rhombohedral BiIn2Cu [R3m, #160]
functional: r2SCAN meta-GGA
DOS within ~0.2 eV of EF: 0.419 states/eV per atom
average electron speed at the Fermi level: 9.321 10⁵ m/s